Formula  Space group  Case  Theory  Result  observed
BScN2  P-4m2, #115  -  DFT-PBE  atomic volume 9.9 Å³ per atom  -
Li2PbAl  P4/mmm, #123  -  PBE+D3  atomic volume 18.3 Å³ per atom  -
ordered YIn0.5Ga0.5N2  R3m, #160  -  PET-OMat-S+D3(BJ) (machine-learned potential)  atomic volume 12.8 Å³ per atom  -
cubic BaSnO3  Pm-3m  -1.5% uniaxial strain along [001], other dimensions held  DFT-PBE  CBM effective mass 0.14 m_0  BaSnO3 (cubic perovskite, Pm-3m): electron mass 0.19 m_e (film, 1.6e+19 carriers per cm³, n-type, at or below this carrier density)